Computed values

[rSCAN] osbornite (TiN), +2% biaxial strain in the (001) plane: calculated band gap = 0.00 eV; vs observed: unstrained TiN (rock-salt (B1), Fm-3m): band gap 0 eV (a metal, no gap)
[DFT-PBEsol] Li8HfO6 (R-3) (remark: without LO-TO splitting): highest zone-center phonon frequency = 679 cm-1
[GFN1-xTB (tight binding)] CSi3 (Pmn21): lowest optical phonon at the zone centre (negative if imaginary) = 122.5 cm⁻¹
[DFT (LDA)] Pb2ZrNbO6 (P4/mmm, no. 123): density of states within about 0.2 eV of the Fermi level = 0.384 states/eV per atom
[CHGNet 0.3.0 (machine-learned potential)] Ti3CN2 (P-3m1, no. 164), +1% biaxial strain in the (0001) plane: energy relative to the unstrained cell = 2.143 meV/atom, mean in-plane stress, positive in tension = 3.411 GPa
[DFT-r2SCAN] hexagonal close-packed Ir, +2% biaxial strain in the (0001) plane, other dimensions held: lowest optical phonon at the zone centre (negative if imaginary) = 116.5 cm⁻¹
[DFT (LDA)] Cu3Au-type Pt3In: lowest optical phonon at the zone centre (negative if imaginary) = 104.5 cm⁻¹
[DFT (LDA)] Li2TaVO6 (R3, no. 146): volume = 9.6 Å³/atom